1. Zr4SSe6Te in P3m1, under biaxial strain of -1% in the (0001) plane: GFN1-xTB (tight binding) (remark: doubtful: it relaxed to a cell whose proportions differ from the given one's by over 8%) atomic volume 24.1 Å³/atom
2. Al2TaNbO8 in I-4m2: LDA E_f -3.21 eV/atom